First-principles data

According to PET-OMAD-S (machine-learned potential), MoTa (No. 221) has a G$_{VRH}$ of 53.22 GPa, a modulus of elasticity (Hill average) of 147.5 GPa, a second-order elastic constant C$_{11}$ of 315.0 GPa, a second-order elastic constant C$_{12}$ of 164.9 GPa, a second-order elastic constant C$_{44}$ of 42.16 GPa and a Poisson's ratio (Voigt–Reuss–Hill average) of 0.386.
At the PET-MAD-S 1.6 (machine-learned potential) level, CdGeN2 (R-3m) shows a G$_{VRH}$ of 83.15 GPa, a modulus of elasticity (Hill average) of 218.7 GPa, a second-order elastic constant C$_{11}$ of 346.8 GPa, a second-order elastic constant C$_{12}$ of 139.5 GPa, a second-order elastic constant C$_{13}$ of 104.9 GPa and a second-order elastic constant C$_{33}$ of 384.7 GPa.
According to PBE+D3(BJ), berndtite (tin disulfide) (No. 164) has a G$_{VRH}$ of 23.49 GPa, a modulus of elasticity (Hill average) of 58.03 GPa, a second-order elastic constant C$_{11}$ of 127.0 GPa, a second-order elastic constant C$_{12}$ of 33.17 GPa and a second-order elastic constant C$_{13}$ of 14.35 GPa.
At the GGA-PBEsol level, B$_2$NP (No. 115) (under uniaxial strain of +3% in the [001] direction) shows a G$_{VRH}$ of 207.4 GPa, a modulus of elasticity (Hill average) of 470.9 GPa, a second-order elastic constant C$_{11}$ of 508.6 GPa, a second-order elastic constant C$_{12}$ of 31.67 GPa and a second-order elastic constant C$_{13}$ of 89.97 GPa.
At the PET-OMAD-S (machine-learned potential) level, AuCu3-type LuPd$_3$ shows a G$_{VRH}$ of 72.45 GPa, a modulus of elasticity (Hill average) of 187.8 GPa, a second-order elastic constant C$_{11}$ of 209.9 GPa, a second-order elastic constant C$_{12}$ of 124.8 GPa, a second-order elastic constant C$_{44}$ of 103.4 GPa and a Poisson's ratio (Voigt–Reuss–Hill average) of 0.296.
At the PET-OMAD-S (machine-learned potential) level, ZrSiO (No. 129) shows a G$_{VRH}$ of 110.3 GPa, a modulus of elasticity (Hill average) of 273.7 GPa, a second-order elastic constant C$_{11}$ of 308.9 GPa, a second-order elastic constant C$_{12}$ of 133.4 GPa, a second-order elastic constant C$_{13}$ of 76.59 GPa and a second-order elastic constant C$_{33}$ of 395.9 GPa.
According to PET-OMAD-S (machine-learned potential), HfSiSe (P4/nmm) has a G$_{VRH}$ of 74.97 GPa, a modulus of elasticity (Hill average) of 184.8 GPa, a second-order elastic constant C$_{11}$ of 212.3 GPa, a second-order elastic constant C$_{12}$ of 84.11 GPa, a second-order elastic constant C$_{13}$ of 77.94 GPa and a second-order elastic constant C$_{33}$ of 148.2 GPa.
At the GGA-PBEsol level, wurtzite boron nitride shows a G$_{VRH}$ of 389.2 GPa, a modulus of elasticity (Hill average) of 873.6 GPa, a second-order elastic constant C$_{11}$ of 949.3 GPa, a second-order elastic constant C$_{12}$ of 139.3 GPa and a second-order elastic constant C$_{13}$ of 61.22 GPa. Experimentally, BN (cubic, F-43m) has a shear modulus of 409 GPa. Experimentally, BN (hexagonal, P63/mmc) has a Young's modulus of 84 GPa (ceramic).